Pt2Ag5 [No. 12]; MACE-MPA-0 (machine-learned potential); K_0: 112 GPa